{"compound": "VRuAs", "space_group": "Pnma", "method": "r²SCAN", "ρ_calc [g/cm³]": 8.60, "decomposition energy ΔEd (compound minus competing phases) [meV atom⁻¹]": 18, "atomisation energy per atom [eV per atom]": 5.06, "DOS at the Fermi level [per eV per atom]": 0.14}
{"compound": "antimony trifluoride", "space_group": "Cm", "method": "PBE+D3", "ρ_calc [g/cm³]": 4.47, "measured": "SbF3 (Ama2): density 4.38 g/cm³"}
{"compound": "CsBaCl3", "space_group": "Pnma", "method": "GGA-PBE", "ρ_calc [g/cm³]": 3.44, "decomposition energy ΔEd (compound minus competing phases) [meV atom⁻¹]": 23, "atomisation energy per atom [eV per atom]": 3.74}
{"compound": "FeBe3", "space_group": "P4/mmm", "method": "r²SCAN", "ρ_calc [g/cm³]": 4.08, "atomisation energy per atom [eV per atom]": 4.14, "DOS at the Fermi level [per eV per atom]": 0.236}
{"compound": "Lu2CoCrO6", "space_group": "P2_1/c", "method": "r²SCAN+U", "ρ_calc [g/cm³]": 8.95, "decomposition energy ΔEd (compound minus competing phases) [meV atom⁻¹]": 14}
{"compound": "Cu2ThN2", "space_group": "I41/amd", "system": "no spin", "method": "r²SCAN+rVV10", "ρ_calc [g/cm³]": 9.34, "atomisation energy per atom [eV per atom]": 5.56}
{"compound": "MnFeO4", "space_group": "I-4", "method": "r²SCAN+U", "ρ_calc [g/cm³]": 2.79, "decomposition energy ΔEd (compound minus competing phases) [meV atom⁻¹]": 299}
{"compound": "Mn3MoN4", "space_group": "P-43m", "method": "r²SCAN", "ρ_calc [g/cm³]": 5.37, "atomisation energy per atom [eV per atom]": 4.90}
{"compound": "Ba2CoAsO6", "space_group": "R-3m", "method": "r²SCAN", "ρ_calc [g/cm³]": 6.42, "decomposition energy ΔEd (compound minus competing phases) [meV atom⁻¹]": 117, "atomisation energy per atom [eV per atom]": 5.04, "DOS at the Fermi level [per eV per atom]": 0.29}
{"compound": "MnOF", "space_group": "Pnma", "method": "r²SCAN+U", "ρ_calc [g/cm³]": 3.88, "decomposition energy ΔEd (compound minus competing phases) [meV atom⁻¹]": 111}
{"compound": "Mg2H3(BH4)", "space_group": "C2", "method": "r²SCAN", "ρ_calc [g/cm³]": 0.88, "decomposition energy ΔEd (compound minus competing phases) [meV atom⁻¹]": 51, "atomisation energy per atom [eV per atom]": 2.80}
{"compound": "BaTe2O7", "space_group": "Imma", "method": "r²SCAN", "ρ_calc [g/cm³]": 5.39, "decomposition energy ΔEd (compound minus competing phases) [meV atom⁻¹]": 119, "atomisation energy per atom [eV per atom]": 4.08}